Calculated properties

crystal, symmetry, functional, result, measured
CsCl-type silver(I) chloride, -, r²SCAN, "electronic permittivity 5.08; lowest optical vibration 71 cm⁻¹; highest vibration at Γ, with the longitudinal shift 164 cm⁻¹; frequency of Ag with the other atoms held 55 cm⁻¹", AgCl (Fm-3m): electronic permittivity 3.97
AgTaO3, R-3c, r²SCAN, "electronic permittivity 5.92; lowest optical vibration at Γ 50 cm⁻¹; highest vibration at Γ, with the longitudinal shift 927 cm⁻¹; mean frequency of the polar vibrations 55 cm⁻¹", -
RaPbHf2S6, "R3, #146", r²SCAN, electronic permittivity 8.60, -
CaPb2S3, "P-3m1, #164", r²SCAN, "electronic permittivity 8.36; lowest optical vibration at Γ 43 cm⁻¹; highest vibration at Γ, with the longitudinal shift 301 cm⁻¹; mean frequency of the polar vibrations 74 cm⁻¹", -
zinc-blende magnesium sulphide, -, r²SCAN, electronic permittivity 3.76, "MgS (rock salt, Fm-3m): electronic permittivity 5.1"
LiScSe2, I41/amd, r²SCAN, "electronic permittivity 7.75; lowest optical vibration 83 cm⁻¹; highest vibration at Γ, with the longitudinal shift 332 cm⁻¹; largest principal refractive index 2.81; largest principal Born charge of Sc 4.58 e", -
Na2TiO3, "C2/c, #15", HSE, "electronic permittivity 2.93; lowest optical vibration at Γ -93 cm⁻¹; highest vibration at Γ, with the longitudinal shift 893 cm⁻¹", -
Ca(N3)2 (calcium diazide), "C2/m, #12", r²SCAN, "electronic permittivity 2.68; lowest optical vibration at Γ 118 cm⁻¹; highest vibration at Γ, with the longitudinal shift 2291 cm⁻¹", -
Sc(N3)Cl2, P-1, r²SCAN, electronic permittivity 3.74, -
RbBa2LuS4, "Cmmm, #65", r²SCAN, electronic permittivity 4.51, -
AgCuS (copper silver sulfide), "Cmcm, #63", r²SCAN, "electronic permittivity 9.99; lowest optical vibration 35 cm⁻¹; highest vibration at Γ, with the longitudinal shift 311 cm⁻¹; frequency of Cu in step with its own copies 134 cm⁻¹", -
ScOF (scandium oxide fluoride), "Imma, #74", HSE, "electronic permittivity 2.84; lowest optical vibration at Γ 81 cm⁻¹; highest vibration at Γ, with the longitudinal shift 832 cm⁻¹", -
KMgAlF6, "Imma, #74", r²SCAN, electronic permittivity 1.85, -
Na3TbCl6, "R3, #146", r²SCAN, "electronic permittivity 2.56; lowest optical vibration at Γ 77 cm⁻¹; highest vibration at Γ, with the longitudinal shift 280 cm⁻¹; mean frequency of the polar vibrations 136 cm⁻¹", -
ScPO4 (scandium orthophosphate), "Cmcm, #63", r²SCAN, "electronic permittivity 3.22; lowest optical vibration at Γ 143 cm⁻¹; highest vibration at Γ, with the longitudinal shift 1188 cm⁻¹", -
SmSbO4, P21/c, r²SCAN, "electronic permittivity 4.11; lowest optical vibration at Γ 66 cm⁻¹; highest vibration at Γ, with the longitudinal shift 784 cm⁻¹; mean frequency of the polar vibrations 174 cm⁻¹", -
Bi3Te2Cl10, P-1, r²SCAN, electronic permittivity 4.74, -
RbAuP, "Cmce, #64", r²SCAN, electronic permittivity 6.74, -
stibioclaudetite (SbAsO3), P21/c, r²SCAN, electronic permittivity 4.22, -
TlBaInF6, "F-43m, #216", HSE, "electronic permittivity 2.51; lowest optical vibration at Γ -121 cm⁻¹; highest vibration at Γ, with the longitudinal shift 512 cm⁻¹", -
Bi2Sn2Se5, "C2/m, #12", r²SCAN, electronic permittivity 20.36, -
Li3AuSe2, "R-3c, #167", r²SCAN, electronic permittivity 5.90, -
Ag3PS4 (silver tetrathiophosphate), "I-42m, #121", r²SCAN, "electronic permittivity 6.60; lowest optical vibration at Γ -13 cm⁻¹; highest vibration at Γ, with the longitudinal shift 519 cm⁻¹", -
SrBrCl, "P4/nmm, #129", r²SCAN, "electronic permittivity 3.22; lowest optical vibration at Γ 42 cm⁻¹; highest vibration at Γ, with the longitudinal shift 242 cm⁻¹; mean frequency of the polar vibrations 46 cm⁻¹", -